With PBEsol on HSE06 geometries, we obtain for an O vacancy (charge 0; 3.8 Å into the amorphous Al2O3 from the interface; nearest its centre are Al at 1.3 Å, Al at 1.5 Å and O at 2.4 Å) in a stack of Al2O3 on (001) silicon (remark: atoms' shifts narrowly missed their lab check; one small model of the interface; includes a wider rearrangement of the stack) a defect-induced Al 2p core-level binding-energy shift without final-state effects, for an individual atom 1.3 Å from the defect centre of 0.06 eV, a defect-induced Al 2p core-level binding-energy shift without final-state effects, for an individual atom 1.5 Å from the defect centre of -0.60 eV, a defect-induced O 1s core-level binding-energy shift without final-state effects, for an individual atom 2.4 Å from the defect centre of -0.59 eV, a defect-induced chemical shift of the oxygen 1s binding energy (initial state, one atom, lower-valued of 2 environments at 2.6 Å from the defect centre) of -0.68 eV, a change in O 1s binding energy on introducing the defect (initial-state model, single atom, higher in value of 2 kinds of site 2.6 Å from the defect centre) of -0.20 eV and a defect-induced chemical shift of the oxygen 1s binding energy (initial state, one atom, lower-valued of 2 environments at 2.7 Å from the defect centre) of -0.17 eV.
Calculations on an O vacancy (charge -2; 1.8 Å into the amorphous Al2O3 from the interface at the C face (000-1) of 4H-SiC; nearest its centre are Al at 1.2 Å, Al at 1.8 Å and Al at 2.0 Å) in a stack of Al2O3/4H-SiC(0001) interface with PBEsol on HSE06 geometries (remark: atoms' shifts narrowly missed their lab check; one small model of the interface) yield a defect-induced Al 2p core-level binding-energy shift without final-state effects, for an individual atom 1.2 Å from the defect centre of -2.26 eV, a defect-induced Al 2p core-level binding-energy shift without final-state effects, for an individual atom 1.8 Å from the defect centre of -1.72 eV, a defect-induced Al 2p core-level binding-energy shift without final-state effects, for an individual atom 2.0 Å from the defect centre of -1.74 eV, a defect-induced O 1s core-level binding energy shift (initial-state approximation, single atom at 2.5 Å from the defect centre, 3rd highest in value of 3 groups there) of -1.17 eV, an initial-state O 1s BE shift due to the defect for the atom with the 2nd highest of 3 distinct values 2.5 Å from its center of -0.71 eV and an initial-state O 1s BE shift due to the defect for the atom with the highest of 3 distinct values 2.5 Å from its center of -0.61 eV.
With PBEsol on HSE06 geometries, we obtain for an O vacancy (charge +2; 2.6 Å into the amorphous Al2O3 from the interface; nearest its centre are Al at 1.7 Å, O at 1.8 Å and O at 2.0 Å) in a stack of a-Al2O3/(-201) β-Ga2O3 heterostructure (remark: atoms' shifts narrowly missed their lab check; one small model of the interface; the glass has partly ordered; includes a wider rearrangement of the stack) a defect-induced Al 2p core-level binding-energy shift without final-state effects, for an individual atom 1.7 Å from the defect centre of 1.06 eV, a defect-induced O 1s core-level binding-energy shift without final-state effects, for an individual atom 1.8 Å from the defect centre of 0.15 eV, a defect-induced O 1s core-level binding-energy shift without final-state effects, for an individual atom 2.0 Å from the defect centre of 1.30 eV, a defect-induced Al 2p core-level binding-energy shift without final-state effects, for an individual atom 2.2 Å from the defect centre of 0.62 eV, a defect-induced Al 2p core-level binding-energy shift without final-state effects, for an individual atom 2.4 Å from the defect centre of 0.96 eV and a defect-induced O 1s core-level binding-energy shift without final-state effects, for an individual atom 2.5 Å from the defect centre of 0.88 eV.
With PBEsol on r²SCAN geometries, we obtain for N on O's site (1.0 Å outside the electrode's outer plane; nearest its centre are N at 0.0 Å, Al at 1.9 Å and Mo at 2.0 Å) in a stack of Mo(110)/amorphous Al2O3/Mo(110) with an excess of 6.2 O atoms nm⁻² (remark: atoms' shifts narrowly missed their lab check; one small model of the interface; the stack has a lower, rebuilt form; includes a wider rearrangement of the stack; atoms move off their sites) a defect-induced Al 2p core-level binding-energy shift without final-state effects, for an individual atom 1.9 Å from the defect centre of -0.52 eV, a defect-induced Mo 3d core-level binding energy shift (initial-state approximation, single atom at 2.0 Å from the defect centre, 3rd highest in value of 3 groups there) of -0.19 eV, an initial-state Mo 3d BE shift due to the defect for the atom with the 2nd highest of 3 distinct values 2.0 Å from its center of -0.06 eV, an initial-state Mo 3d BE shift due to the defect for the atom with the highest of 3 distinct values 2.0 Å from its center of 0.22 eV, a defect-induced O 1s core-level binding-energy shift without final-state effects, for an individual atom 2.5 Å from the defect centre of -0.19 eV and a defect-induced chemical shift of the oxygen 1s binding energy (initial state, one atom, lower-valued of 2 environments at 2.6 Å from the defect centre) of -0.39 eV.
With PBEsol on HSE06 geometries, we obtain for interstitial H (charge +1; 5.3 Å into the amorphous Al2O3 from the interface at the N face (000-1) of GaN; nearest its centre are H at 0.0 Å, O at 1.0 Å and O at 1.7 Å) in a stack of Al2O3 film on the GaN(0001) substrate (remark: atoms' shifts narrowly missed their lab check; one small model of the interface; the glass has partly ordered; includes a wider rearrangement of the stack) a defect-induced Al 2p core-level binding-energy shift without final-state effects, for an individual atom 2.5 Å from the defect centre of 0.53 eV, a defect-induced O 1s core-level binding-energy shift without final-state effects, for an individual atom 2.5 Å from the defect centre of 0.39 eV, a defect-induced O 1s core-level binding-energy shift without final-state effects, for an individual atom 2.8 Å from the defect centre of 0.45 eV, a defect-induced chemical shift of the oxygen 1s binding energy (initial state, one atom, lower-valued of 2 environments at 3.1 Å from the defect centre) of -0.02 eV, a change in O 1s binding energy on introducing the defect (initial-state model, single atom, higher in value of 2 kinds of site 3.1 Å from the defect centre) of 0.32 eV and a defect-induced Al 2p core-level binding-energy shift without final-state effects, for an individual atom 3.2 Å from the defect centre of 0.35 eV.
With PBEsol on HSE06 geometries, we obtain for an O vacancy (charge +2; 5.2 Å into the amorphous Al2O3 from the interface; nearest its centre are O at 1.6 Å, Al at 2.0 Å and Al at 2.1 Å) in a stack of amorphous Al2O3 on amorphous In3GaZn2O8 (remark: atoms' shifts narrowly missed their lab check; one small model of the interface; includes a wider rearrangement of the stack) a defect-induced Al 2p core-level binding-energy shift without final-state effects, for an individual atom 2.4 Å from the defect centre of 0.49 eV, a defect-induced O 1s core-level binding-energy shift without final-state effects, for an individual atom 2.5 Å from the defect centre of 0.97 eV, a defect-induced O 1s core-level binding-energy shift without final-state effects, for an individual atom 2.8 Å from the defect centre of 0.56 eV, a defect-induced ΔEB(O 1s) (initial state, averaged over 2 atoms 2.9 Å from the defect center) of 0.72 eV, a defect-induced O 1s core-level binding-energy shift without final-state effects, for an individual atom 3.1 Å from the defect centre of 0.60 eV and a defect-induced O 1s core-level binding-energy shift without final-state effects, for an individual atom 3.2 Å from the defect centre of 0.28 eV.